First-principles data

r2SCAN gives orthorhombic NiCuAuZn (Pmmm) a Cu–Au nearest-neighbor distance of 2.62 Å and a Ni–Zn nearest-neighbor distance of 2.62 Å. HSE06 predicts that VSe2 (R-3m) has a theoretical electronic band gap of 0.00 eV. r2SCAN gives CePdGa (Pnma) an average Bader volume of Ce of 21.1 Å³, an average Bader volume of Pd of 23.2 Å³ and an average Bader volume of Ga of 18.5 Å³. r2SCAN+U predicts that monoclinic Sr<sub>3</sub>LaCo<sub>4</sub>O<sub>12</sub> (Pm) has an energy above the hull (EAH) of 14 meV atom⁻¹ and a mass density of 5.72 g/cm3.